First-principles data

When PbGe [F-43m, cubic] is calculated with PBE, the density of states within about 0.2 eV of the Fermi energy is 0.201 states/eV per atom and the avg. Fermi velocity vF is 7.884 10⁵ m/s. When the (10-10) surface of NiCuSb2 [P-3m1] (3.5 Å film) is calculated with PBEsol, the density of states within about 0.2 eV of the Fermi energy is 0.472 states/eV per atom.